Simulation summary

Q: What does r2SCAN meta-GGA give for rhombohedral La<sub>2</sub>CCl (#166)?
A: The ΔE<sub>f</sub> is -1.30 eV/atom.

Q: What does PET-OMat-S (machine-learned potential) give for Y2PdAg (P4/mmm) (+1% biaxial strain in the (110) plane)?
A: The wavenumber of the lowest-lying optical phonon at the Brillouin zone centre (negative if imaginary) is 73.03 1/cm.

Task: estimate the r2SCAN meta-GGA result for trigonal Co<sub>2</sub>BaO<sub>6</sub> (#162).
Answer: total magnetic moment per atom 0.44 μB per atom

Q: What does HSE06 hybrid DFT give for cubic GaFe<sub>2</sub>Zr (#225)?
A: The maximum local spin moment is 3.128 μB.